Simulation summary

* CaLa$_{2}$N$_{4}$Th [I4/mmm, tetragonal], (100) face, 5.1 Å film: DFT-HSE06 EA 1.31 eV
* Bi$_{5}$Sb$_{7}$, (010)-oriented slab, about 13 Å thick ({11-20} on the underlying hexagonal axes): BEEF-vdW EA 4.37 eV